barium bismuth fluoride BaBi₂F₈ (No. 166) | DFT-PBE | density 7.00 g/cm³ | energy above competing phases 91 meV/atom | cohesive energy 4.22 eV/atom
VBaHO₂ (No. 123) | DFT-r2SCAN | density 5.90 g/cm³ | energy above competing phases -21 meV/atom | cohesive energy 5.17 eV/atom
ordered Na₂.₅Li₀.₅Bi (No. 187) | r²SCAN+rVV10 | density 3.91 g/cm³ | energy above competing phases 12 meV/atom | cohesive energy 2.06 eV/atom
Li₁₀Si₂As (No. 166) | DFT-PBE | density 1.75 g/cm³ | energy above competing phases 17 meV/atom | cohesive energy 2.54 eV/atom | states at Fermi level 0.16 per eV per atom
potassium sodium osmium oxide K₃NaOs₂O₉ (No. 194) | DFT-r2SCAN | density 4.99 g/cm³ | energy above competing phases -21 meV/atom | cohesive energy 4.57 eV/atom | states at Fermi level 0.23 per eV per atom
niobium sulfide Nb₃S₄ (No. 176) | r²SCAN+rVV10 | density 5.01 g/cm³ | energy above competing phases -52 meV/atom | cohesive energy 5.97 eV/atom | states at Fermi level 0.46 per eV per atom
Li-Pd compound Li₂Pd (No. 194) | DFT-r2SCAN | density 4.81 g/cm³ | cohesive energy 2.69 eV/atom | states at Fermi level 0.22 per eV per atom
thorium protactinium hafnium phosphide ThPa₂Hf₂P₅ (No. 160) | DFT-r2SCAN | density 9.61 g/cm³ | energy above competing phases 34 meV/atom | cohesive energy 6.31 eV/atom | states at Fermi level 0.78 per eV per atom
LiAuI4 (P21/c) | optB86b-vdW | density 5.99 g/cm³ | energy above competing phases -15 meV/atom
uranium cobalt germanide UCoGe (No. 62) | DFT-r2SCAN | density 11.60 g/cm³ | energy above competing phases -49 meV/atom | cohesive energy 5.09 eV/atom | states at Fermi level 0.48 per eV per atom
cesium strontium tantalum oxide CsSrTaO₄ (No. 19) | DFT-r2SCAN | density 5.96 g/cm³ | energy above competing phases 67 meV/atom | cohesive energy 6.02 eV/atom
ScVIr2 (I4/mmm) | DFT-PBE | density 12.86 g/cm³ | energy above competing phases 234 meV/atom | cohesive energy 6.58 eV/atom | states at Fermi level 1.06 per eV per atom